DFT results

1. NiBi2 (C2/m, no. 12), +2.4% [001] uniaxial strain: HISS near-Fermi-level density of states (DOS, window half-width ≈ 0.2 eV) 0.345 states/eV per atom, elastic strain energy 2.616 meV atom⁻¹, tension-positive uniaxial stress 1.481 GPa
2. CaLa2Li3 (P4/mmm, no. 123): GGA-PBEsol near-Fermi-level density of states (DOS, window half-width ≈ 0.2 eV) 1.267 states/eV per atom, Voigt–Reuss–Hill shear modulus 12.33 GPa, modulus of elasticity (Hill average) 30.95 GPa, C11 30.68 GPa, C12 15.90 GPa, C13 16.83 GPa
3. TaNb2Au6 (R-3m, no. 166), P = 8 GPa: LDA (VWN) near-Fermi-level density of states (DOS, window half-width ≈ 0.2 eV) 0.288 states/eV per atom
4. Ca2Cu2Sn (Cmmm, no. 65), cell parameters taken from Y2Cu2Sn: WC near-Fermi-level density of states (DOS, window half-width ≈ 0.2 eV) 0.523 states/eV per atom
5. Co3PtN (Pm-3m, no. 221), (001) plane strained biaxially by +2%: GGA-PBEsol near-Fermi-level density of states (DOS, window half-width ≈ 0.2 eV) 1.049 states/eV per atom, spin polarization ratio near the Fermi energy -67.32 %, maximum local spin moment 1.542 Bohr magnetons, elastic strain energy 12.46 meV atom⁻¹, half-trace of the in-plane stress tensor (compression negative) 9.017 GPa
6. PtNiTe4 (P2/m, no. 10): HSE06+D3(BJ) near-Fermi-level density of states (DOS, window half-width ≈ 0.2 eV) 0.391 states/eV per atom
7. Nb3V2Cr (Cmmm, no. 65), (001) plane strained biaxially by +2.4%: LAK near-Fermi-level density of states (DOS, window half-width ≈ 0.2 eV) 1.350 states/eV per atom
8. Hf4AgSnN2 (P-6m2, no. 187): HISS near-Fermi-level density of states (DOS, window half-width ≈ 0.2 eV) 0.299 states/eV per atom
9. MoRh (P-6m2, no. 187): GGA-PBEsol near-Fermi-level density of states (DOS, window half-width ≈ 0.2 eV) 0.918 states/eV per atom, mean Fermi speed 4.912 10⁵ m/s, polarization-averaged intraband plasma energy 7.009 eV, intraband plasma frequency ω_p (E ∥ ab) 7.246 eV, intraband plasma energy for polarisation parallel to the c axis 6.507 eV, mean ρ_0 × λ over crystal directions 5.835 10⁻¹⁶ Ω m²
10. La2AgSi (Fm-3m, no. 225): r²SCAN+D3(BJ) near-Fermi-level density of states (DOS, window half-width ≈ 0.2 eV) 0.917 states/eV per atom, mean Fermi speed 2.535 10⁵ m/s
11. Zr2CN (Pmma, no. 51): HSE06 hybrid DFT near-Fermi-level density of states (DOS, window half-width ≈ 0.2 eV) 0.381 states/eV per atom
12. W2MoSi6 (Fmmm, no. 69): LDA (VWN) near-Fermi-level density of states (DOS, window half-width ≈ 0.2 eV) 0.080 states/eV per atom
13. ZrAl2 (P6/mmm), -1.5% uniaxial strain along [1-100]: HSEsol near-Fermi-level density of states (DOS, window half-width ≈ 0.2 eV) 0.288 states/eV per atom, mean Fermi speed 8.234 10⁵ m/s, elastic strain energy 2.346 meV atom⁻¹, tension-positive uniaxial stress -2.889 GPa
14. ScHfZr2 (P4/mmm, no. 123): HSE06 hybrid DFT near-Fermi-level density of states (DOS, window half-width ≈ 0.2 eV) 1.227 states/eV per atom, mean Fermi speed 2.944 10⁵ m/s, Voigt–Reuss–Hill shear modulus 39.93 GPa, modulus of elasticity (Hill average) 103.2 GPa, C11 123.7 GPa, C12 62.10 GPa
15. YNiAs (P-6m2, no. 187): DFT-LDA near-Fermi-level density of states (DOS, window half-width ≈ 0.2 eV) 0.493 states/eV per atom, mean Fermi speed 4.177 10⁵ m/s
16. LaTi2Zn (P4mm, no. 99): GGA-PBEsol near-Fermi-level density of states (DOS, window half-width ≈ 0.2 eV) 1.149 states/eV per atom, mean Fermi speed 2.894 10⁵ m/s, Voigt–Reuss–Hill shear modulus 37.82 GPa, modulus of elasticity (Hill average) 97.31 GPa, C11 122.3 GPa, C12 30.41 GPa
17. TiNiSb (P4/nmm, no. 129): r2SCAN meta-GGA near-Fermi-level density of states (DOS, window half-width ≈ 0.2 eV) 0.603 states/eV per atom
18. Ti2NiPt (P4mm, no. 99): GGA-PBEsol near-Fermi-level density of states (DOS, window half-width ≈ 0.2 eV) 1.190 states/eV per atom, mean Fermi speed 2.430 10⁵ m/s, Voigt–Reuss–Hill shear modulus 54.15 GPa, modulus of elasticity (Hill average) 146.2 GPa, C11 184.0 GPa, C12 152.1 GPa
19. L12 PtNi3 (Pm-3m, no. 221): GGA-PBEsol near-Fermi-level density of states (DOS, window half-width ≈ 0.2 eV) 1.631 states/eV per atom, mean Fermi speed 2.540 10⁵ m/s, spin polarization ratio near the Fermi energy -61.28 %, maximum local spin moment 0.680 Bohr magnetons
20. Co3Ag2Ni (C2/m, no. 12): BEEF-vdW near-Fermi-level density of states (DOS, window half-width ≈ 0.2 eV) 1.092 states/eV per atom, spin polarization ratio near the Fermi energy -68.58 %, maximum local spin moment 1.784 Bohr magnetons
21. AgGa2Zn5 (I4/mmm): r2SCAN meta-GGA (remark: doubtful) near-Fermi-level density of states (DOS, window half-width ≈ 0.2 eV) 0.278 states/eV per atom
22. stannous selenide (SnSe) (P3m1, no. 156): DFT-LDA (remark: doubtful: it relaxed to a cell whose proportions differ from the given one's by over 8%) near-Fermi-level density of states (DOS, window half-width ≈ 0.2 eV) 0.153 states/eV per atom, mean Fermi speed 6.681 10⁵ m/s
23. SrIr2Ge2 (I4/mmm): rev-vdW-DF2 near-Fermi-level density of states (DOS, window half-width ≈ 0.2 eV) 0.276 states/eV per atom
24. ScZrRuPt (F-43m, no. 216): r2SCAN meta-GGA near-Fermi-level density of states (DOS, window half-width ≈ 0.2 eV) 0.702 states/eV per atom, mean Fermi speed 4.614 10⁵ m/s
25. PdIn (Pm-3m): TM near-Fermi-level density of states (DOS, window half-width ≈ 0.2 eV) 0.325 states/eV per atom, mean Fermi speed 10.56 10⁵ m/s
26. MnFeB2 (Amm2, no. 38), (001) plane strained biaxially by +1.5%: HSE06 hybrid DFT near-Fermi-level density of states (DOS, window half-width ≈ 0.2 eV) 0.220 states/eV per atom, spin polarization ratio near the Fermi energy -12.46 %, maximum local spin moment 3.133 Bohr magnetons, elastic strain energy 5.477 meV atom⁻¹, half-trace of the in-plane stress tensor (compression negative) 6.668 GPa
27. RuAl3 (Pm-3n): LAK near-Fermi-level density of states (DOS, window half-width ≈ 0.2 eV) 0.344 states/eV per atom
28. Ba2AgO3 (Immm, no. 71): GGA-PBEsol near-Fermi-level density of states (DOS, window half-width ≈ 0.2 eV) 0.105 states/eV per atom, Voigt–Reuss–Hill shear modulus 39.89 GPa, modulus of elasticity (Hill average) 103.9 GPa, VRH Poisson's ratio 0.303, polycrystalline P-wave velocity 4.570 km/s, speed of sound (shear waves, polycrystal) 2.431 km/s
29. BaMgAu2 (R-3m, no. 166): r²SCAN+rVV10+SOC near-Fermi-level density of states (DOS, window half-width ≈ 0.2 eV) 0.489 states/eV per atom, mean Fermi speed 5.673 10⁵ m/s
30. MgZr6Al (P4/mmm, no. 123): HSE06 hybrid DFT near-Fermi-level density of states (DOS, window half-width ≈ 0.2 eV) 0.697 states/eV per atom, Voigt–Reuss–Hill shear modulus 52.82 GPa, modulus of elasticity (Hill average) 133.0 GPa, C11 145.2 GPa, C12 65.74 GPa, C13 65.62 GPa
31. Zr2PdN (R3m, no. 160): r2SCAN meta-GGA near-Fermi-level density of states (DOS, window half-width ≈ 0.2 eV) 0.679 states/eV per atom, mean Fermi speed 2.830 10⁵ m/s, polarization-averaged intraband plasma energy 3.338 eV, intraband plasma frequency ω_p (E ∥ ab) 3.862 eV, intraband plasma energy for polarisation parallel to the c axis 1.899 eV, mean ρ_0 × λ over crystal directions 16.17 10⁻¹⁶ Ω m²
32. In2AlBi3 (Cm, no. 8): HSE12s+SOC near-Fermi-level density of states (DOS, window half-width ≈ 0.2 eV) 0.410 states/eV per atom